Computed values

optB88-vdW run on ordered ZrPtS0.5Se3.5 in P3m1, No. 156, P_Se (site 3 of 7), 1-in-21 replacement finished: average DOS within approximately ±0.4 eV of the Fermi level = 0.170 states/eV per atom
EV93 run on MnSn4Te5(110) slab in I4, No. 79, 6.9-Å-thick slab (remark: not the ground state) finished: net magnetic moment μ = 0.5 μB/atom
GGA-PBEsol run on ordered Rb2Te0.5S0.5Se2 in Cm, No. 8 finished: me* = 0.51 m0
r²SCAN run on Sr2AgBi in Fm-3m, No. 225, V_Sr^{0}, 32 atoms per supercell finished: mean outward NN displacement Δr around the defect = 0.099 Å, largest displacement magnitude among host-lattice atoms = 0.198 Å
PET-OMat-S (machine-learned potential) run on Ni2AuSn in I4/mmm, No. 139 finished: bulk modulus B0 = 145 GPa
r²SCAN run on ordered GaAs0.6Sb0.4 in I-4m2, No. 119 finished: formation energy per atom = -0.3 eV/atom
HSE06+D3(BJ) run on Zr3VTe8 in R-3m, No. 166, sheet, 2L (remark: doubtful) finished: work function = 5.5 eV
GGA-PBEsol run on Ga5AlSn in P4/mmm, No. 123, Ga_Sn^{0}, relative to the pure elements, supercell of 28 atoms finished: formation energy = 0.1 eV